Simulation summary

| formula | symmetry | method | remark | result |
|---|---|---|---|---|
| tetragonal Fe2 Ga1 Si1 | P4/mmm | r²SCAN | metallic, and in good metals electrons carry most of the heat | bulk over shear modulus 1.90; longitudinal sound speed 7.08 km/s; transverse sound speed 3.93 km/s; mean sound speed 4.38 km/s; Debye temperature 589 K; minimum lattice thermal conductivity 1.7 W/(m K) |
| tetragonal Ba2 Ge1 In7 | P-4m2 | r²SCAN | - | formation energy -0.47 eV per atom |
| trigonal Cs1 Cu1 H6 Pt1 | P312 | r²SCAN | - | calculated least direct gap with spin-orbit coupling 1.86 eV |
| (NH4)2Mo4O13 | P-1 | r2SCAN+rVV10 | - | hole mass (at 10° from c) 15 m_e; hole mass (at 5° from [1−10]) 26 m_e; hole mass (at 25° from [111]) 49 m_e |
| monoclinic Ni3 Se2 Te4 | C2/m | r²SCAN | - | electrons per atom (filled shells, Ni 3d) 8.8; band centre from the Fermi level (filled shells, Ni 3d) -2.49 eV; electrons per atom (filled shells, Te 5s) 1.9; band centre from the Fermi level (filled shells, Te 5s) -12.00 eV; electrons per atom (filled shells, Te 5p) 4.1; band centre from the Fermi level (filled shells, Te 5p) -3.94 eV |
| orthorhombic Al1 Ba2 In1 O5 | Imma | r²SCAN | - | mean Bader charge (Ba) 1.56 e; mean Bader charge (In) 1.94 e; mean Bader charge (Al) 2.54 e; mean Bader charge (O) -1.52 e |
| orthorhombic B1 H5 K2 | Imm2 | HSE | - | calculated least direct gap 4.90 eV; calculated band gap with spin-orbit coupling 4.90 eV |
| RbCrIO6 | C2 | r²SCAN | - | magnetic moment 0.00 μB per atom |
| triclinic C9H10N3O9Sm | P-1 | r2SCAN+rVV10 | - | mean Bader charge (Sm) 2.34 e; mean Bader charge (C) 0.68 e; mean Bader charge (O) -1.28 e; mean Bader charge (N) -0.53 e; mean Bader charge (H) 0.47 e |
| trigonal Al1 Ba1 I1 O6 | P312 | HSE | - | calculated least direct gap 4.91 eV; calculated band gap with spin-orbit coupling 4.77 eV; calculated least direct gap with spin-orbit coupling 4.89 eV |
| Cs2MgVF6 | Fm-3m | r2SCAN+U | - | effective density of valence states at 300 K 3.6e+21 per cm³; distance to the next valence band of its spin 0.00 eV |
| Y2ZnAl | Fm-3m | r²SCAN | metallic, and in good metals electrons carry most of the heat | electronic thermal conductivity by Wiedemann Franz at 300 K 24 W/(m K); bulk over shear modulus 1.49; longitudinal sound speed 5.09 km/s; transverse sound speed 3.03 km/s; mean sound speed 3.35 km/s; Debye temperature 350 K; minimum lattice thermal conductivity 0.76 W/(m K) |